Computed values

formula & space group & functional & excess enthalpy over a mechanical mixture of Cmc21 Ag2GeS3 and Cmc21 Ag2GeTe3 [meV per atom] \\
\hline
ordered Ag2GeTe0.5S2.5 & Cm & vdW-DF2 & 9.586 \\